Computed values

H2O* → OH* + H* on Rh(111) precovered with 7.0 Cl/nm², A = 1.01 nm² by rev-vdW-DF2 (remark: not checked against measurements) => reaction energy with each species adsorbed separately 0.99 eV
amorphous SiO2 with 4.1 OH per 100 Å² of surface, reaction O-H* + Hf(MeCp)2Me(OMe) → O-Hf(MeCp)2(OMe)* + CH4 (Hf(MeCp)2Me(OMe) = methoxo(methyl)bis(methylcyclopentadienyl)hafnium), supercell area of 1.45 nm² by HSE06-D3(BJ)//r²SCAN+rVV10 (remark: not checked against measurements; one patch of a glass that a learned potential made; the reference surface relaxed to a lower form; the slab has a lower form) => overall energy change of reaction from isolated reactants to isolated products -2.94 eV